* the reaction CCHCHCO* → CCCHCO* + H* on Mo(110): r2SCAN+rVV10//rev-vdW-DF2 (remark: the same calculation in rev-vdW-DF2 missed its lab check) transition-state energy relative to the adsorbed reactant 1.12 eV